First-principles data

With HSE06, we obtain for In₇Sb₃Te₆ (space group F222, No. 22) a net moment of 0.00 μB per atom. Calculations on ZnMnSnN₃ (space group C222, No. 21) (temperature: 300) with Boltzmann equation in PET-OMat, on a structure that the potential relaxed and DFT didn't yield a mean width of the phonons, as a share of their frequency, at 300 K by the Boltzmann equation in a learned potential of 0.99 %, a share of the lattice thermal conductivity that is tunnelling between modes at 300 K by the Boltzmann equation in a learned potential of 1.38 %, a share of the heat-carrying phonons' scattering that is by four-phonon collisions at 300 K by the Boltzmann equation in a learned potential of 4.9 % and a free path beyond which half of the heat is carried at 300 K by the Boltzmann equation in a learned potential of 89.1 nm. With r²SCAN, we obtain for WC-type VN a mean linear thermal expansion at 300 K in the full quasi-harmonic approximation by r2SCAN of 4.9 10⁻⁶/K and a share of the positive part of the expansion at 300 K that modes with a negative Grüneisen parameter cancel, by r2SCAN of 0.00 %. When VN (Fm-3m) is measured, the linear thermal expansion coefficient is 8.1 10⁻⁶/K (293 to 1373 K, porosity 4.5%). With r²SCAN, we obtain for MnAl12 (space group Im-3) a largest atomic moment of 2.09 μB, a magnetisation of 0.00 T, a size of the spin polarisation at Fermi level of 0.00 % and a lead of parallel spins over the best other order of -97 meV per magnetic atom. With the bands' velocities (r²SCAN, with PBEsol's spin-orbit correction), we obtain for Hf₄InGaC₂ (space group P-6m2, No. 187) (spin-orbit: if heavy) a plasma energy in r2SCAN, with any correction for spin-orbit coupling of 4.07 eV. With r²SCAN, we obtain for Mg₂Zr₆N₇H (space group Fm-3m, No. 225) a bulk modulus of 222 GPa. With r²SCAN+U, we obtain for MgNiP₂O₇ (space group Cc, No. 9) a calculated least direct gap of 4.16 eV. Calculations on Ra₂SiSb₄ (space group I-42d, No. 122) with HSE06 yield a calculated least direct gap of 0.87 eV. With AMSET (on HSE06's bands), we obtain for Ba₃CaMg₅Bi₆ (space group Cm, No. 8) a mobility of electrons in the photodiode of 1507.9 cm²/(V s) and a mobility of holes in the photodiode of 79.4 cm²/(V s). With r²SCAN, we obtain for LaSn₆Ru₃IrTe₆ (space group R-3, No. 148) a volume of 24.6 Å³ per atom. Calculations on Pd₂PoTe (space group P-6m2, No. 187) with PBEsol yield a bulk modulus of 111 GPa. With r²SCAN, we obtain for the Hf₂TiN₃(110) surface (space group I4/mmm, No. 139) a work function of 2.22 eV. Calculations on HfN2 (space group Pa-3) with r²SCAN yield a bulk modulus of 249 GPa. With r²SCAN, we obtain for the NaAlSi₆O(CN₂)₄N₆(001) surface (space group P2₁, No. 4) a surface energy of 1.01 J/m². Calculations on Pd3Pt5Se8 (space group P2/m) with HSE06 yield a volume of 19.8 Å³ per atom. With r²SCAN+U, we obtain for K₄Cu₃O₂(BO₃) (space group Pnma, No. 62) a density of 3.09 g/cm³ and an energy above competing phases of 50 meV/atom. Calculations on LaAgTi₂O₆ (space group R32, No. 155) with G0W0@r²SCAN yield a calculated excess of the least direct gap over the band gap by G0W0, before the exciton of 0.15 eV. With r²SCAN+rVV10, we obtain for ZnSb2 (space group P43212) a volume of 26.8 Å³ per atom. Calculations on Cu3AgSnP10 (space group R3m) (temperature: 600, bands: hse06, carriers: electrons, doping: 19) with AMSET without the carriers' screening of phonons (r²SCAN's bands fitted to HSE06's, with spin-orbit coupling) yield a Seebeck coefficient with 10¹⁹ electrons per cm³ at 600 K by AMSET of -273 μV/K, a peak power factor with electrons at 600 K by AMSET of 45.0 μW/(cm K²), a peak power factor with electrons at 600 K by AMSET along the best axis of 61.4 μW/(cm K²), a ratio of the best axis's peak power factor with electrons at 600 K by AMSET to the worst axis's at that doping of 4.3 and a peak figure of merit with electrons at 600 K for an assumed lattice of 0.87. Calculations on the (111) surface of RhCuAl2 (space group Fm-3m) with r²SCAN yield a work function of 4.35 eV. With PBEsol, we obtain for the Na₄Pd₂O(061) surface (space group C2/c, No. 15) a surface energy of 0.27 J/m². With r²SCAN, we obtain for Be₂ZnAs₂ (space group P-4m2, No. 115) a bulk modulus of 78 GPa. Calculations on LuMn₃B₂ (space group P6/mmm, No. 191) with r²SCAN yield a volume of 11.9 Å³ per atom. Calculations on NaOCN (space group R3m, No. 160) with HSE06 yield a calculated least direct gap of 6.10 eV.